DFT results

compound, symmetry, theory, number of 5p electrons per tin atom in filled states, "tin 5p band centre (filled states only, Fermi level at zero) [eV]"
Y3Ir2Sn3, Cmcm, DFT-r2SCAN, 2.9, -2.91